Computed values

Formula, Space group, Case, Functional, Remark, Result, experiment
CoNi2RuSi8, I4/mmm, "neutral antisite Ni on the Si sublattice (Ni_Si) (site 2 of 2), calculated in a cell of 24 atoms", PBEsol, doubtful: it relaxed to a cell whose proportions differ from the given one's by over 8%, average DOS within approximately ±0.4 eV of the Fermi level 0.398 states/eV per atom, -
In, P63/m, "(10-11) surface, t_film = 8.2 Å", HSE06, doubtful: it includes the strain energy of another functional's geometry, surface energy σ 0.3 J/m^2, In (I4/mmm): mean surface energy = 0.63 J/m² (generally measured just below the melting point)
In3N5Sc2, R3m, "(11-20) surface, t_film = 7.0 Å", r2SCAN+D3(BJ)-ATM+SOC, doubtful: it includes the strain energy of another functional's geometry, surface energy σ 1.7 J/m^2, -
Ag4Ba2Bi3Sb, C222, "Mn dopant on a Bi site (Mn_Bi) (5-fold site), 1/9 substitution", HSE06, doubtful, energy of substitution 1.4 eV, -